[GGA-PBEsol] cadmium-doped wurtzite ZnO (16.7% of cation sites), zero stress, one Zn₄₀Cd₈O₄₈ special quasirandom structure (SQS) (remark: not checked against measurements; the gap is narrow, which makes responses unsure): longitudinal wave velocity along the c axis at constant electric displacement = 5.92 km s⁻¹